Simulation summary

According to r2SCAN+rVV10, rock salt ZnO with Se on 4.17% of the anion sites (stress-free, Zn48O46Se2 cell) has an effective coordination number of Zn of 5.7, a mean bond length of Zn of 2.138 Å, an effective coordination number of O of 5.8, a mean bond length of O of 2.132 Å, an effective coordination number of Se of 6.0 and a mean bond length of Se of 2.383 Å.
According to r2SCAN+rVV10, Li/Al co-substituted ZnO in the layered hexagonal phase, kept flat, with cation-site fractions of 4.17% and 4.17%, respectively (unstressed, disorder represented by a single Zn44Li2Al2O48 quasirandom cell) has an effective coordination number of Zn of 4.4, a mean bond length of Zn of 2.020 Å, an effective coordination number of Li of 4.1, a mean bond length of Li of 2.019 Å, an effective coordination number of Al of 4.7 and a mean bond length of Al of 1.863 Å.
According to r2SCAN+rVV10, rock salt ZnO with Na on 8.33% of the cation sites and compensating vacancies on 4.17% of the O sites (stress-free, one quasi-random Zn44Na4O46 cell) has an effective coordination number of Zn of 5.6, a mean bond length of Zn of 2.110 Å, an effective coordination number of Na of 6.0, a mean bond length of Na of 2.285 Å, an effective coordination number of O of 5.8 and a mean bond length of O of 2.119 Å.
At the r2SCAN+rVV10 level, t-Hf0.5Zr0.5O2:Zn (P42/nmc) with 3.12% Zn on the cation sublattice and 1.56% charge-compensating V_O on the O sublattice (on a (111) polar-phase template at +2% epitaxial strain, in its own energetically favored orientation, one Zr16Hf15ZnO63 quasirandom configuration) (remark: the tetragonal cell is distorted, and is tetragonal only on average) shows an effective coordination number of Zn of 3.6, a mean bond length of Zn of 1.970 Å, an effective coordination number of Hf of 6.5, a mean bond length of Hf of 2.126 Å, an effective coordination number of Zr of 6.4 and a mean bond length of Zr of 2.143 Å.
According to r2SCAN+rVV10, wurtzite-structure ZnS with 25% of its cation sites occupied by Mg (unstressed, disorder represented by a single Zn36Mg12S48 quasirandom cell) has an effective coordination number of Zn of 4.0, a mean bond length of Zn of 2.334 Å, an effective coordination number of Mg of 4.0, a mean bond length of Mg of 2.424 Å, an effective coordination number of S of 4.0 and a mean bond length of S of 2.353 Å.
At the r2SCAN+rVV10 level, rock salt Zn0.67Mg0.33O with S on 8.33% of the anion sites (unstressed, disorder represented by a single Zn32Mg16O44S4 quasirandom cell) shows an effective coordination number of Zn of 5.5, a mean bond length of Zn of 2.144 Å, an effective coordination number of Mg of 5.9, a mean bond length of Mg of 2.120 Å, an effective coordination number of O of 5.7 and a mean bond length of O of 2.124 Å.